First-principles data

| Compound | Case | Functional | Remark | Result |
|---|---|---|---|---|
| polar o-HfO<sub>2</sub> with 6.25% of the cations replaced by Ca and 3.12% of the O sites left vacant as compensation | (001) film at -2% biaxial strain, one quasi-random Hf30Ca2O62 cell, uniform polarization reversal through the tetragonal structure | r2SCAN+rVV10 | not checked against measurements | switching barrier 61.1 meV per formula unit; energy of the reversed state relative to the start, with the dopants left in place 51.7 meV per formula unit; spontaneous polarization (half the charge switched along c) 47.3 μC/cm² |
| Pca2₁ ZrO<sub>2</sub> with Y on 6.25% and W on 3.12% of the cation sites | stress-free, one quasi-random Zr29Y2WO64 cell, lowest unconstrained path found for polarization reversal in 32 formula units | HSE06 on r2SCAN+rVV10 geometries | not checked against measurements | switching barrier 18.3 meV per formula unit |
| wurtzite AlN doped with Si (6.25% of cation sites), charge-compensated by cation vacancies (2.08% of cation sites) | (0001) film at +3% biaxial strain, one quasi-random Al44Si3N48 cell, lowest unconstrained path found for polarization reversal in 48 formula units | PBEsol | not checked against measurements | switching barrier 58.3 meV per formula unit |
| Ca/Si co-substituted wurtzite AlN with cation-site fractions of 16.7% Ca and 16.7% Si | (0001) film at +1% biaxial strain, one quasi-random Al32Ca8Si8N48 cell, lowest unconstrained path found for polarization reversal in 48 formula units | PBEsol | not checked against measurements | switching barrier 63.2 meV per formula unit |
| polar orthorhombic (Pca21) ZrO2 with Si on 3.12% of the cation sites and Ce on 3.12% of the cation sites | stress-free, one quasi-random Zr30SiCeO64 cell, uniform polarization reversal through the tetragonal structure | HSE06 on r2SCAN+rVV10 geometries | not checked against measurements; the path passes a structure below both polar states; probably an upper bound | switching barrier 4.7 meV per formula unit |
| polar o-Hf<sub>0.25</sub>Zr<sub>0.75</sub>O<sub>2</sub> with 3.12% of the cations replaced by Ba and 1.56% of the O sites left vacant as compensation | stress-free, one quasi-random Zr24Hf7BaO63 cell, uniform polarization reversal with the polar and spacer layers swapping roles | r2SCAN+rVV10 | not checked against measurements | switching barrier 60.0 meV per formula unit; energy of the reversed state relative to the start, with the dopants left in place 27.5 meV per formula unit; spontaneous polarization (half the charge switched along c) 48.6 μC/cm² |
| polar orthorhombic (Pca21) HfO2 with Al on 6.25% of the cation sites and W on 3.12% of the cation sites | stress-free, one quasi-random Hf29Al2WO64 cell, uniform polarization reversal through the tetragonal structure | LDA | not checked against measurements; the tetragonal structure is distorted | switching barrier 49.6 meV per formula unit; energy of the reversed state relative to the start, with the dopants left in place 9.3 meV per formula unit; spontaneous polarization (half the charge switched along c) 52.6 μC/cm² |
| wurtzite ZnO with Cd on 25% of the cation sites | (0001) film at 0% biaxial strain, one quasi-random Zn36Cd12O48 cell, uniform polarization reversal through the layered hexagonal structure | r2SCAN+rVV10 | not checked against measurements | switching barrier 217.3 meV per formula unit; energy of the reversed state relative to the start, with the dopants left in place 0.9 meV per formula unit; spontaneous polarization (half the charge switched along c) 79.1 μC/cm² |
| polar orthorhombic (Pca21) ZrO2 with Ga on 3.12% of the cation sites and V on 3.12% of the cation sites | stress-free, one quasi-random Zr30GaVO64 cell, uniform polarization reversal through the tetragonal structure | r2SCAN+rVV10 | not checked against measurements | switching barrier 18.6 meV per formula unit; energy of the reversed state relative to the start, with the dopants left in place 2.8 meV per formula unit; spontaneous polarization (half the charge switched along c) 46.1 μC/cm² |
| Mg/Ti co-substituted wurtzite AlN with cation-site fractions of 16.7% Mg and 16.7% Ti | (0001) film at +2% biaxial strain, one quasi-random Al32Mg8Ti8N48 cell, uniform polarization reversal through the layered hexagonal structure | LDA | not checked against measurements | switching barrier 86.1 meV per formula unit; energy of the reversed state relative to the start, with the dopants left in place -2.4 meV per formula unit; spontaneous polarization (half the charge switched along c) 111.0 μC/cm² |
| polar orthorhombic ZrO<sub>2</sub> (S.G. 29, Pca21), 1.56% O site vacancies, uncompensated | (111) film at -2% biaxial strain, Zr32O63 cell, uniform polarization reversal with oxygen crossing the cation planes, through Pbcm | LDA | not checked against measurements | switching barrier 100.6 meV per formula unit; energy of the reversed state relative to the start, with the dopants left in place 0.2 meV per formula unit; spontaneous polarization (half the charge switched along c) 62.5 μC/cm² |
| wurtzite AlN with Mg on 12.5% of the cation sites and Ge on 12.5% of the cation sites | stress-free, one quasi-random Al36Mg6Ge6N48 cell, uniform polarization reversal through the layered hexagonal structure | PBEsol | not checked against measurements | switching barrier 203.2 meV per formula unit; energy of the reversed state relative to the start, with the dopants left in place -3.3 meV per formula unit; spontaneous polarization (half the charge switched along c) 132.1 μC/cm² |
| polar o-Hf<sub>0.5</sub>Zr<sub>0.5</sub>O<sub>2</sub> with 6.25% of the cations replaced by Er and 1.56% of the O sites left vacant as compensation | (111) film at -2% biaxial strain, one quasi-random Hf15Zr15Er2O63 cell, uniform polarization reversal through the tetragonal structure | r2SCAN+rVV10 | not checked against measurements | switching barrier 44.2 meV per formula unit; energy of the reversed state relative to the start, with the dopants left in place 17.6 meV per formula unit; spontaneous polarization (half the charge switched along c) 52.2 μC/cm²; spontaneous polarization (normal to the film) 31.1 μC/cm² |
| polar orthorhombic (Pca21) ZrO2 with La on 6.25% of the cation sites and compensating vacancies on 1.56% of the O sites | (111) film at +1% biaxial strain, one quasi-random Zr30La2O63 cell, uniform polarization reversal with oxygen crossing the cation planes, through Pbcm | LDA | not checked against measurements | switching barrier 131.1 meV per formula unit; energy of the reversed state relative to the start, with the dopants left in place 1.5 meV per formula unit; spontaneous polarization (half the charge switched along c) 67.3 μC/cm² |
| polar o-HfO<sub>2</sub> with 6.25% of the cations replaced by Y and 1.56% of the O sites left vacant as compensation | (111) film at -2% biaxial strain, one quasi-random Hf30Y2O63 cell, lowest unconstrained path found for polarization reversal in 32 formula units | r2SCAN | not checked against measurements | switching barrier 36.5 meV per formula unit |
| Pca2₁ HfO<sub>2</sub> with La on 6.25% and V on 6.25% of the cation sites | stress-free, one quasi-random Hf28La2V2O64 cell, lowest unconstrained path found for polarization reversal in 32 formula units | r2SCAN+rVV10 | not checked against measurements; the path passes a structure below both polar states | switching barrier 5.8 meV per formula unit |